At the AM05 level, ScZrRuRh [F-43m] shows a volume of 16.5 Å³/atom.

According to r²SCAN, trigonal Ca3Cd2Cu2As4 [P-3m1] (biaxial ε∥ = -2.25%, (11-20) plane) has a volume of 21.0 Å³/atom.